DFT results

Task: estimate the HSE06 hybrid DFT result for a pair made of a nitrogen-for-oxygen substitution and a gallium monovacancy (N_O–V_Ga) in GaInO4Zn [#10] (with its cations ordered, in its lowest form at each charge) (remark: the pair may not be bound; the supercell may bias an open shell's anisotropy; not checked against measurements).
Answer: min eig(Pij), elastic dipole tensor, q = -3, EF − E_VBM = 0 (positive for expansion) 4.9 eV, elastic dipole tensor, middle principal component, q = -3, EF at VBM, positive if the defect expands the lattice 12.7 eV and highest elastic dipole principal value for the defect with charge -3, Fermi level at the top of the valence band (expansion positive) 20.5 eV

Q: What does r2SCAN+rVV10 give for a surface Si atom (bonded to 4 O, and to C of the adsorbate; 1.4 Å below the adsorbate-free surface's top heavy atom) beside intact adsorbed (2,4-dimethylpentadienyl)(ethylcyclopentadienyl)ruthenium on SiO2 (amorphous, dried, strained and exposed Si, free OH: 1.4/nm²) (coverage 0.69 per nm²) (remark: one small patch, and a learned potential made the glass; the surface is metastable, as it has a lower form)?
A: The min. Si-O bond distance is 1.71 Å, the d_max(Si–O) is 1.77 Å and the surface–adsorbate Si–C bond length is 1.96 Å.